Compound  Symmetry  System  Theory  Result
wurtzite AlN  -  C_N-Zn_Al pair, charge -1, spin 1/2, about C3v symmetry, nucleus: Al with 4 N at 1.89 to 1.93 Å, 2.86 Å from the atom with the most spin  HSE06  quadrupole coupling eQVzz/h of ²⁷Al 4.05 MHz; field-gradient asymmetry η 0.00; net spin on the atom (in its Voronoi cell) 0.005 electrons; net p spin on the atom (in its PAW sphere) -0.002 electrons; net d spin on the atom (in its PAW sphere) 0.001 electrons
alpha-Al2O3  R-3c  La on Al's site next to Y on Al's site, charge +1, spin 1/2, about C1 symmetry, nucleus: Al with 6 O at 1.84 to 1.97 Å, 1.87 Å from the atom with the most spin  HSE06  quadrupole coupling eQVzz/h of ²⁷Al 2.21 MHz; field-gradient asymmetry η 0.36; net spin on the atom (in its Voronoi cell) -0.005 electrons; net s spin on the atom (in its PAW sphere) -0.001 electrons; net p spin on the atom (in its PAW sphere) -0.003 electrons; net d spin on the atom (in its PAW sphere) -0.001 electrons